Calculated properties

- zirconium tin selenide (ZrSnSe4) in P2/m, +1.5% isotropic strain within the (100) plane: r2SCAN (remark: doubtful: the k-mesh, or the interpolation on it, may be too coarse) mean density of states in a window of roughly ±0.2 eV centred on EF 0.165 states/eV per atom
- Hf3TiN4 in Pm-3m, +3% biaxial strain in the (001) plane, other dimensions held: optB88-vdW mean density of states in a window of roughly ±0.2 eV centred on EF 0.424 states/eV per atom
- tantalum tungsten molybdenum phosphide (TaWMo2P4) in Pmm2, -1.6% isotropic strain within the (001) plane: RPBE mean density of states in a window of roughly ±0.2 eV centred on EF 0.384 states/eV per atom, E_strained − E_unstrained 10.51 meV/atom, average of the two in-plane principal stresses (tension taken as positive) -7.074 GPa
- AgIn intermetallic in Pm-3m: r2SCAN mean density of states in a window of roughly ±0.2 eV centred on EF 0.368 states/eV per atom, elastic stiffness c11 54.25 GPa, elastic stiffness c12 68.59 GPa, elastic stiffness c44 -2.51 GPa
- fcc Ru: PBE mean density of states in a window of roughly ±0.2 eV centred on EF 1.113 states/eV per atom, mean magnitude of the group velocity on the Fermi surface 6.665 10⁵ m/s, modulus of rigidity (Hill average) 183.7 GPa, isotropic Young's modulus in the Voigt–Reuss–Hill (VRH) scheme 459.0 GPa, elastic stiffness c11 469.2 GPa, elastic stiffness c12 223.1 GPa [experiment: Ru (P63/mmc): shear modulus = 175 GPa (298 K), Young's modulus = 414 GPa (static)]
- Y2PdCdSn4 intermetallic in P4/mmm: PBEsol mean density of states in a window of roughly ±0.2 eV centred on EF 0.456 states/eV per atom
- TiZrS2Se2 in P-3m1: PBE+D3(BJ) (remark: doubtful) mean density of states in a window of roughly ±0.2 eV centred on EF 0.237 states/eV per atom
- BaY2Zr intermetallic in P-6m2: PBE mean density of states in a window of roughly ±0.2 eV centred on EF 1.334 states/eV per atom
- Sc2AuCdGe2 in Pmm2: rSCAN mean density of states in a window of roughly ±0.2 eV centred on EF 0.464 states/eV per atom
- zirconium nitride (ZrN) in P63/mmc, -1% [1-100] uniaxial strain: PBEsol mean density of states in a window of roughly ±0.2 eV centred on EF 0.278 states/eV per atom
- ordered Sn1.5Ge0.5C in I-4m2, +0.75% [110] uniaxial strain: PBEsol (remark: doubtful) mean density of states in a window of roughly ±0.2 eV centred on EF 0.103 states/eV per atom
- AgAuCu3Al5 intermetallic in Cm, -3% isotropic strain within the (100) plane: PBEsol mean density of states in a window of roughly ±0.2 eV centred on EF 0.222 states/eV per atom